At the AM05 level, zincblende carborundum(110) surface (15.4 Å slab, dangling bonds saturated with H) shows an electron affinity of 3.40 eV. At the PBEsol level, ordered In0.5Al0.5P(11-20) surface [P3m1, no. 156] (18.0 Å thin film) shows an electron affinity of 4.02 eV. At the rev-vdW-DF2 level, a sheet of NiSnBr6 [R3] (1 layer) shows an electron affinity of 5.40 eV. According to HSE06, a two-dimensional structure of ordered Hf0.75Ti0.25S2 [P-3m1, no. 164] (1 layer thick) has an electron affinity of 5.24 eV. At the HSE06 level, a sheet of GeSSe [P3m1] (3 layers) (remark: doubtful: the step to a band edge, which was taken from another method's bands, may not hold here) shows an electron affinity of 5.35 eV. At the HSE06@PBE level, a (001)-oriented surface of magnesium dicarbide (MgC2) [I4/mmm, no. 139] (14.1 Å thin film) shows an electron affinity of 4.17 eV. At the HSE06@PBE level, ZnTl2GeSe4(100) surface [I-42m, no. 121] (11.9 Å thin film) shows an electron affinity of 4.84 eV. According to revPBE, B1 sodium hydride(110) surface (5.1 Å thin film) has an electron affinity of 1.45 eV.